At the transition-state theory on rev-vdW-DF2//r2SCAN+rVV10 level, the reaction Hf(NMe2)4 → C8H23HfN4* + H* (by C-H scission; Hf(NMe2)4 = tetrakis(dimethylamido)hafnium) at a full inhibitor layer of butanal (bound by butanal → C4H7O* + ½ H2; 3.8 per nm²) on clean Ru(0001) (surface cell area 1.57 nm², p = 10 Pa) (remark: not checked against measurements; with estimated vibrations) shows an Arrhenius activation energy of the reaction from the adsorbed state at 250 °C of 1.16 eV, a base-10 logarithm of the unimolecular rate constant from the adsorbed state in s⁻¹ at 250 °C of -2.5 and a lg of the reactive collision probability at the surface at 250 °C of -16.6. At the ωB97X-D3(BJ) level, the transition state of the gas-phase ligand exchange MoH2Cp2 + BCl3 → MoHCp2Cl + BHCl2 (singlet-state reaction) shows a d(B–H) of the forming bond of 1.21 Å and a MBO(B···H) for the bond being formed of 0.79. At the r2SCAN+rVV10 level, the reaction P=O + H2O → P(OH)-OH of one molecule with one P=O bond in borophosphosilicate glass with three B and two P to 14 Si (modelled as Si28B6P4O75) (at one 1.46 Å bond picked for a low transition state, with the attacked P bonded to 4 O, and the double bond's O to 1 P) (remark: the glass is a bond-switching model; other bonds change too; a higher saddle may lie on the way) shows a ΔZPE‡ relative to the separated gas molecule and glass host of 0.03 eV. According to r2SCAN ΔSCF, an O atom (neighbours Zn at 2.01 Å (which has 5 O), In at 2.15 Å (5 O), In at 2.22 Å (6 O), In at 2.24 Å (5 O)) in amorphous In-Ga-Zn-O (In:Ga:Zn = 4:2:3) (quenched, defect-free, sample ID 5) (remark: not checked against measurements; a learned potential made the glass) has a XPS chemical shift ΔE_b of the O 1s level relative to its mean in the defect-free film of -0.22 eV. According to r2SCAN, an O atom (bonded to 3 In and 1 Zn; 2.41 Å from the defect) at interstitial H (charge -1; as H on metal; nearest metals In at 1.9 Å, In at 1.9 Å, In at 2.5 Å, In at 2.8 Å and Zn at 3.3 Å) in amorphous In-Ga-Zn-O (In:Ga:Zn = 5:1:3) (remark: such values missed their lab check; a learned potential made the glass; usually not the lowest form at this charge) has a ¹⁷O quadrupole coupling C_Q (eQV_zz/h) of 3.17 MHz and an EFG tensor asymmetry of 0.59. According to r2SCAN+rVV10, single Y atom on freestanding pristine monolayer InSe (remark: not checked against measurements; a trap on the path costs more to leave) has a through-plane migration barrier across the sheet from the landing site of 1.43 eV. According to r2SCAN ΔSCF on r2SCAN+rVV10 geometries, a C atom (in C2H5Zn; bonded to 2 H, C and Zn, and to Ni of the surface) of reacted ZnEt2 (split into C2H5Zn (on Ni and Si) and C2H5 (on Si)) on bare NiSi(010), in the setting Pnma, whose b is the shortest axis (coverage 0.44 per nm²) (remark: its lab check passed, but had no case like this; the thin slab distorts; the surface is metastable, as it has a lower form; other products may be lower) has a BE(C 1s) relative to the Fermi edge with single-line experimental calibration of 283.37 eV. According to B2GP-PLYP-D3(BJ)//ωB97X-D3(BJ), the gas-phase dissociative ionization e⁻ + MoO2(OEt) → MoO(OEt)⁺ + O + 2 e⁻ (remark: not checked against measurements) has a thermodynamic threshold energy at 0 K of 14.03 eV. At the HSE06 on r2SCAN+rVV10 geometries level, Ca/Hf co-substituted wurtzite AlN with cation-site fractions of 16.7% Ca and 16.7% Hf (fully relaxed, one Al32Ca8Hf8N48 SQS, lowest unconstrained polarization switching pathway found for 48 f.u.) (remark: not checked against measurements) shows a polarisation switching barrier of 34.6 meV per formula unit. At the BEEF-vdW on rescaled rev-vdW-DF2 geometries level, H diffusion toward the bulk at the Si-terminated NiSi2(111) surface (most weakly bound H adatom at a coverage of 9.8 atoms/nm² (5 per cell), the rest remaining adsorbed, from its most stable surface site to its most stable subsurface site within 2.58 Å of the surface) (remark: not checked against measurements) shows an effective barrier for the overall process, ZPE not included of 1.38 eV. According to r2SCAN on r2SCAN+rVV10 geometries, a surface O atom (bonded to 3 Zr, and to Hf of the adsorbate; 0.9 Å below the adsorbate-free surface's top heavy atom) beside the adsorbed product of the step O-Hf(C5H5)(NMe2)2* + H2O → O-Hf(C5H5)(NMe2)(OH)* + HNMe2 (earlier: HfCp(NMe2)3 binds at O-H and loses NMe2 as HNMe2) on hydroxylated (-111) surface of monoclinic ZrO2 with 4.5 bridging OH groups per nm² (coverage = 0.75/nm2) (remark: the product may have lower forms) has a Bader effective charge of oxygen in the ground state of -1.35 e and a Bader charge on O in the core-hole state, including the charge of the hole of -0.84 e. According to r2SCAN-D4/SMD//B3LYP-D4, OH⁻ attack on a WO2(OH)-OWO2OH cluster representing WO3 with W–O bond rupture in aqueous medium (no further explicit waters, etchant at 1 mol/L, hydrolysis) (remark: this method missed its lab check; the change with temperature is unreliable; the metal has fewer neighbors than in many solids, so may react far more easily than its film; the metal may hold too few waters; with so few waters the separated reactants lie too high, so the etchant seems too reactive; ωB97M-V's barriers on metals are below measured ones; forms with a further bridge, which can be much lower, were left out) has a decadic logarithm of the Eyring–Polanyi rate per bond in s⁻¹ at 80 °C with etchant at 1 mol dm⁻³ of 10.0. At the ωB97M-V//ωB97X-D3(BJ) level, the gas-phase dissociative ionization e⁻ + AlO(OH) → AlO + OH⁺ + 2 e⁻ (remark: not checked against measurements) shows a thermodynamic threshold energy at 0 K of 17.75 eV. At the transition-state theory on r2SCAN+rVV10 level, the reaction HfCp(NMe2)3 → C11H22HfN3* + H* (by C-H scission; HfCp(NMe2)3 = (cyclopentadienyl)tris(dimethylamido)hafnium) at a full inhibitor layer of 1,2,4-triazole (bound by triazole → C2H2N3* + ½ H2; 5.4 per nm²), less one molecule per cell, on bare Cu(111) (1.48 nm² cell, gas at 10 Pa) (remark: not checked against measurements; the inhibitors move aside, over an unknown barrier; with estimated vibrations) shows an Arrhenius activation energy of the reaction from the adsorbed state at 250 °C of 0.49 eV, a log10(ν / s⁻¹) of the reaction out of the adsorbed state at 250 °C of 13.1, a base-10 logarithm of the unimolecular rate constant from the adsorbed state in s⁻¹ at 250 °C of 8.4, a lg(k_rev/s⁻¹), T = 250 °C of 5.9 and a lg of the reactive collision probability at the surface at 250 °C of 0.0. At the BEEF-vdW on rescaled rev-vdW-DF2 geometries level, W in place of one Si atom 4.5 Å below the Si-terminated hexagonal MoSi2(10-11) surface (remark: the same calculation in rev-vdW-DF2 missed its lab check on pure metals) shows an energy to replace one silicon atom with tungsten using the elemental solids as reservoirs of 2.51 eV. At the rev-vdW-DF2 level, the reaction Ti(N(CH3)2)2(NH3)Cl2* → Ti(N(CH3)2)2Cl2* + NH3* on N/Ti-terminated TiN(100) shows a TS Ti···N distance (bond cleavage) of 3.85 Å, an imaginary frequency of the transition state (magnitude, rigid slab) of 118 1/cm, a Bader charge on the adsorbate in the transition state (net) of -0.70 e and a ZPE difference between transition state and initial state of -0.05 eV. At the HSE06 (partly with r2SCAN force constants) + T-matrix and Boltzmann transport level, Cl_O in rutile GeO2 [P42/mnm] (charge state +1, free-carrier scattering neglected, defect concentration 1 × 10²⁰ cm⁻³) (remark: the same calculation in r2SCAN missed its lab check on dopants that give free carriers; the defect's scattering is probably a little low; rough, as an atom is too loosely held to be harmonic) shows a mean phonon relaxation rate due to defect scattering at 1.5 THz of 6.6 ns⁻¹, a mean phonon relaxation rate due to defect scattering at 2 THz of 200 ns⁻¹, a mean phonon relaxation rate due to defect scattering at 3 THz of 6.2 ns⁻¹, a mean phonon relaxation rate due to defect scattering at 4 THz of 17 ns⁻¹, a mean phonon relaxation rate due to defect scattering at 6 THz of 57 ns⁻¹ and a mean phonon relaxation rate due to defect scattering at 8 THz of 50 ns⁻¹. According to HSE06, a Ge_Si-F_i pair in α-quartz SiO2 [P3221] (charge 0, spin 1/2, about C1 symmetry, nucleus: Si with 4 O at 1.60 to 1.67 Å, 1.67 Å from the atom with the most spin) (remark: HSE06, which gave the structure, may spread the hole too far; the isotropic part lacks core polarization) has a ²⁹Si Fermi contact term of 26.0 MHz and a ²⁹Si anisotropic hyperfine parameter b (with A∥ = a + 2b) of -0.73 MHz. According to LAK on r2SCAN geometries, an O atom (neighbours Ga at 1.87 Å (which has 4 O), Ga at 1.89 Å (6 O), In at 2.11 Å (5 O); 2.99 Å from the defect) at an O vacancy holding one H (charge -1; as H on metal; the missing O was bonded to 2 Ga and 1 Zn; nearest metals Zn at 1.9 Å, Ga at 2.0 Å, Ga at 2.7 Å, Ga at 3.2 Å and In at 3.4 Å) in amorphous In-Ga-Zn-O (In:Ga:Zn = 1:3:2) (remark: such values missed their lab check; a learned potential made the glass; metals trap two of the electrons, and in HSE06 such forms are almost never as stable as charge +1) has a ¹⁷O quadrupole coupling C_Q (eQV_zz/h) of 4.61 MHz and an EFG tensor asymmetry of 0.23. According to r2SCAN-D4//PBE0-D3(BJ), the gas-phase reaction La(NiPr2)3 → La(NiPr2)2 + NiPr2 (remark: not checked against measurements) has a BDE at 298 K of 328.0 kJ mol⁻¹. At the CCSD(T)//ωB97X-D3(BJ) level, the SnF2(OH)⁺ + OH⁻ channel in the electron-impact ion-pair dissociation of gas-phase SnF2(OH)2 (remark: not checked against measurements) shows a thermodynamic threshold energy at 0 K of 11.38 eV. According to rev-vdW-DF2, the band of the bend of SiH bonded to three Si (mixed with the rock of BH2 bonded to Si; 7 modes per cell) at the reacting site after the step BH3(g) → BH2* + H* (at two bonded surface atoms (bare Si and bare Si)) on otherwise hydrogen-covered silicon (110) face (simulation cell of 1.3 nm²) (remark: the product may have lower forms) has an ω_harm (intensity-weighted mean) of 611 1/cm. According to HSE06, Ir on In's site in zinc-blende InP [F-43m] (net spin 2 μB at charge 0 and 3 μB at charge -1) (remark: the spin is unsure; from an extrapolated curve; such barriers missed their lab check, and real ones can be far lower) has a ΔE_b for hole capture, q = -1 (classical, from potential energy curves along the configuration coordinate) of 1.15 eV. At the PBEsol level, Pca2₁ Hf0.5Zr0.5O2 with 6.25% Lu on cation sites, compensated by vacancies on 1.56% of O sites (zero pressure, one Hf15Zr15Lu2O63 SQS) shows a mean static dielectric constant at fixed strain of 23.9, a κ along the long axis a (static, fixed strain) of 20.9, a static dielectric tensor component ε_22 at constant strain of 25.7 and a clamped static relative permittivity along the polar axis c of 25.0.